Simulation summary

mBJ predicts that LaGaN2 (lanthanum gallium nitride) (space group P3121, No. 152) (-2.4% uniaxial strain along [0001]) has a computed energy band gap of 3.43 eV. PBEsol gives CdHfO3 (cadmium hafnate) (space group R3c, No. 161) (R3 order with 100% unlike pairs) a computed energy band gap of 2.48 eV. GW (G0W0 from r²SCAN) predicts that ScSb3Se4Te2 (space group Cm, No. 8) has a computed energy band gap of 1.00 eV. r²SCAN predicts that ordered Zn0.75Hg0.25Se (space group Pmm2, No. 25) (Pm order) has a computed energy band gap of 0.96 eV.